Task: estimate the r2SCAN result for Cd8O5SeTe2 in Pmm2.
Answer: density 6.500 g/cm3, mean nearest-neighbour distance 2.329 Å, a-axis length 4.148 Å, lattice parameter b 8.377 Å, lattice parameter c 9.659 Å and O–neighbour distance averaged over the 4 closest atoms 2.258 Å

Task: estimate the PBEsol result for La3YO6 in Cm.
Answer: density 6.530 g/cm3, mean nearest-neighbour distance 2.326 Å, a-axis length 13.63 Å, lattice parameter b 3.860 Å, lattice parameter c 6.642 Å and β (conventional cell) 118.9 degrees

Q: What does r2SCAN give for ordered ZrSe0.25S1.75 in R3m?
A: The density is 3.823 g/cm3, the mean nearest-neighbour distance is 2.580 Å, the a-axis length is 7.456 Å, the lattice parameter c is 18.09 Å, the S–neighbour distance averaged over the 3 closest atoms is 2.571 Å and the Se–neighbour distance averaged over the 3 closest atoms is 2.700 Å.

Q: What does PBEsol give for Cd2Hg2Mg3Zn3Se10 in Pm?
A: The density is 5.388 g/cm3, the mean nearest-neighbour distance is 2.530 Å, the a-axis length is 7.267 Å, the lattice parameter b is 4.181 Å, the lattice parameter c is 17.27 Å and the β (conventional cell) is 98.28 degrees.

Q: What does r2SCAN give for MgSc3Ru2Ir2Zn4 in Cm?
A: The density is 8.951 g/cm3, the mean nearest-neighbour distance is 2.666 Å, the a-axis length is 6.544 Å, the lattice parameter b is 8.679 Å, the lattice parameter c is 6.782 Å and the β (conventional cell) is 104.0 degrees.

Q: What does r2SCAN+D3(BJ) give for TaWS4 in Pmma?
A: The density is 7.295 g/cm3, the mean nearest-neighbour distance is 2.420 Å, the a-axis length is 12.24 Å, the lattice parameter b is 3.250 Å, the lattice parameter c is 5.643 Å and the W–neighbour distance averaged over the 6 closest atoms is 2.417 Å.

Q: What does HSE06 give for BaAlNbO5 in C2/c?
A: The density is 4.996 g/cm3, the mean nearest-neighbour distance is 1.925 Å, the a-axis length is 7.049 Å, the lattice parameter b is 9.325 Å, the lattice parameter c is 7.512 Å and the β (conventional cell) is 114.8 degrees.

Q: What does r2SCAN give for Ni4Cu2Ag in Amm2?
A: The density is 9.491 g/cm3, the mean nearest-neighbour distance is 2.462 Å, the a-axis length is 3.599 Å, the lattice parameter b is 3.600 Å, the lattice parameter c is 25.38 Å and the Cu–neighbour distance averaged over the 12 closest atoms is 2.589 Å.

Task: estimate the r2SCAN result for TaVN in Cm.
Answer: density 11.39 g/cm3, mean nearest-neighbour distance 2.032 Å, a-axis length 5.109 Å, lattice parameter b 8.844 Å, lattice parameter c 4.762 Å and β (conventional cell) 90.50 degrees

Task: estimate the r2SCAN result for BaAg2GeSeS3 in Cm.
Answer: density 5.098 g/cm3, mean nearest-neighbour distance 2.455 Å, a-axis length 8.211 Å, lattice parameter b 9.700 Å, lattice parameter c 6.371 Å and β (conventional cell) 129.5 degrees

Q: What does r2SCAN give for Na3LiMn2Br4Cl4 in Pm?
A: The density is 3.035 g/cm3, the mean nearest-neighbour distance is 2.651 Å, the a-axis length is 8.065 Å, the lattice parameter b is 3.873 Å, the lattice parameter c is 11.35 Å and the β (conventional cell) is 92.90 degrees.

Task: estimate the r2SCAN result for TaPd3 in P6_3/mmc.
Answer: density 13.64 g/cm3, mean nearest-neighbour distance 2.732 Å, a-axis length 5.503 Å, lattice parameter c 4.643 Å and Ta–neighbour distance averaged over the 12 closest atoms 2.778 Å

Task: estimate the r2SCAN result for TiHf8 in P6/mmm.
Answer: density 12.68 g/cm3, mean nearest-neighbour distance 2.902 Å, a-axis length 8.549 Å, lattice parameter c 3.055 Å and Hf–neighbour distance averaged over the 11 closest atoms 3.124 Å

Task: estimate the HSE06 result for Zn8SeTe7 in Pmm2.
Answer: density 5.494 g/cm3, mean nearest-neighbour distance 2.613 Å, a-axis length 4.309 Å, lattice parameter b 8.618 Å, lattice parameter c 12.17 Å and Zn–neighbour distance averaged over the 4 closest atoms 2.638 Å

Q: What does r2SCAN give for Sc5Sb2P2Se in C2/m?
A: The density is 4.634 g/cm3, the mean nearest-neighbour distance is 2.695 Å, the a-axis length is 12.46 Å, the lattice parameter b is 5.617 Å, the lattice parameter c is 8.787 Å and the β (conventional cell) is 134.8 degrees.

Q: What does r2SCAN give for BaSr2Ru3O9 in R3m?
A: The density is 6.395 g/cm3, the mean nearest-neighbour distance is 2.139 Å, the a-axis length is 5.639 Å, the lattice parameter c is 21.49 Å, the Ba–neighbour distance averaged over the 12 closest atoms is 2.891 Å and the Sr–neighbour distance averaged over the 12 closest atoms is 2.860 Å.

Task: estimate the r2SCAN result for Ba2Sr2Ir2O9 in P-3m1.
Answer: density 6.816 g/cm3, mean nearest-neighbour distance 2.136 Å, a-axis length 5.745 Å, lattice parameter c 8.337 Å, Ba–neighbour distance averaged over the 6 closest atoms 2.716 Å and Sr–neighbour distance averaged over the 6 closest atoms 2.745 Å

Task: estimate the r2SCAN result for MgSc2SnSi in Pmc2_1.
Answer: density 4.134 g/cm3, mean nearest-neighbour distance 2.728 Å, a-axis length 4.075 Å, lattice parameter b 7.177 Å, lattice parameter c 7.170 Å and Sn–neighbour distance averaged over the 9 closest atoms 2.926 Å

Task: estimate the PBEsol result for Zn4SbPN6 in Cm.
Answer: density 5.931 g/cm3, mean nearest-neighbour distance 1.845 Å, a-axis length 5.588 Å, lattice parameter b 9.622 Å, lattice parameter c 5.190 Å and β (conventional cell) 90.48 degrees

Task: estimate the r2SCAN result for Ga2AlAsTe2S in Cm.
Answer: density 4.628 g/cm3, mean nearest-neighbour distance 2.396 Å, a-axis length 13.27 Å, lattice parameter b 4.087 Å, lattice parameter c 7.081 Å and β (conventional cell) 98.84 degrees

Q: What does r2SCAN give for MgSc7Rh2Ag6 in I4mm?
A: The density is 6.574 g/cm3, the mean nearest-neighbour distance is 2.864 Å, the Sc–neighbour distance averaged over the 14 closest atoms is 3.105 Å and the Mg–neighbour distance averaged over the 14 closest atoms is 3.048 Å.

Q: What does PBEsol give for VPd6Cu2 in C2/m?
A: The density is 11.02 g/cm3, the mean nearest-neighbour distance is 2.579 Å, the a-axis length is 8.363 Å, the lattice parameter b is 3.862 Å, the lattice parameter c is 7.945 Å and the β (conventional cell) is 106.4 degrees.

Q: What does r2SCAN give for Ni4Cu4AlIn5 in Amm2?
A: The density is 8.870 g/cm3, the mean nearest-neighbour distance is 2.594 Å, the a-axis length is 4.394 Å, the lattice parameter b is 4.393 Å, the lattice parameter c is 21.14 Å and the Al–neighbour distance averaged over the 14 closest atoms is 2.829 Å.

Q: What does r2SCAN give for Li9Mg2CoO3 in P-3m1?
A: The density is 1.860 g/cm3, the mean nearest-neighbour distance is 2.148 Å, the a-axis length is 5.753 Å, the lattice parameter c is 6.791 Å, the Mg–neighbour distance averaged over the 12 closest atoms is 2.892 Å and the Co–neighbour distance averaged over the 12 closest atoms is 2.766 Å.